Calculated properties

Cd2Zn3STe4 (R3m) was studied in DFT-r2SCAN, where its effective mass of electrons equals 0.13 mₑ.

Within mTASK, tetragonal BeTl₂GeTe₄ (I4̄2m, tetragonal) is found to have an effective mass of electrons of 0.64 mₑ.

Within DFT-r2SCAN, cubic Rb₆TeSF₂ (Fm3̄m, cubic) is found to have an effective mass of electrons of 0.29 mₑ.

Within optB88-vdW, monoclinic RbInP (rubidium indium phosphide) (C2/m, monoclinic) is found to have an effective mass of electrons of 0.32 mₑ.

Within PBEsol+D3(BJ), Se3S5 (P1) (remark: doubtful) is found to have an effective mass of electrons of 0.18 mₑ.

Within DFT-PBEsol, triclinic MgLiCuSiSTe₃ (P1, triclinic) (remark: doubtful) is found to have an effective mass of electrons of 0.35 mₑ.

Within rVV10, a 2D form of monoclinic InGaSe₃ (indium gallium selenide) (P2₁/m, monoclinic) (3 monolayers) is found to have an effective mass of electrons of 0.27 mₑ.

Within DFT-r2SCAN, Mg2AlGa3O8 (R-3m) is found to have an effective mass of electrons of 0.32 mₑ.

monoclinic BeZnSi₂As₄ (C2, monoclinic) was studied in DFT-PBEsol, where its effective mass of electrons equals 0.35 mₑ.

Within DFT (LDA), Zn5S2SeTe2 (Cm) is found to have an effective mass of electrons of 0.10 mₑ.

Ti2Ni2AlBi (I-42d) was studied in DFT-r2SCAN, where its effective mass of electrons equals 0.79 mₑ.

monoclinic Mg₂HgO₃ (magnesium mercury oxide) (C2/m, monoclinic) was studied in r²SCAN+D3(BJ), where its effective mass of electrons equals 0.21 mₑ.

monoclinic YSc₂H₃I₆ (Cm, monoclinic) was studied in rVV10 (remark: doubtful), where its effective mass of electrons equals 1.27 mₑ.

triclinic Ca₄Bi₄O₈IBr₂Cl (P1, triclinic) was studied in DFT-PBEsol, where its effective mass of electrons equals 0.66 mₑ.

monoclinic CrClBr₂ (C2/m, monoclinic) was studied in DFT (LDA), where its effective mass of electrons equals 1.59 mₑ.

trigonal SrPtPoO₆ (P312, trigonal) was studied in rMS-RPBEl, where its effective mass of electrons equals 1.05 mₑ.

hexagonal Ta₃TeI₇ (P6₃mc, hexagonal) was studied in r²SCAN+D3(BJ)+SOC, where its effective mass of electrons equals 0.98 mₑ.

A 2D form of rhombohedral La₂SeF₂Cl₂ (R3̄m, rhombohedral) (2 monolayers) was studied in r²SCAN+rVV10, where its effective mass of electrons equals 0.72 mₑ.

monoclinic Au₄Mg₂SiGeS₆Se₂ (Cm, monoclinic) was studied in WC, where its effective mass of electrons equals 0.39 mₑ.

Within DFT-PBEsol, monoclinic NaN₃ is found to have an effective mass of electrons of 1.09 mₑ.

Within rVV10, a 2D form of monoclinic WMo₄S₁₀ (tungsten molybdenum sulfide) (Cm, monoclinic) (2 monolayers) is found to have an effective mass of electrons of 0.47 mₑ.

Within r²SCAN+D3(BJ), a 2D form of monoclinic Ge₃As₂P (C2/m, monoclinic) (2 monolayers) is found to have an effective mass of electrons of 0.29 mₑ.

monoclinic Cs₂SeTeS (Cc, monoclinic) was studied in DFT-r2SCAN, where its effective mass of electrons equals 0.56 mₑ.

K2Li3AgV2O8 (P-4) was studied in LAK, where its effective mass of electrons equals 1.99 mₑ.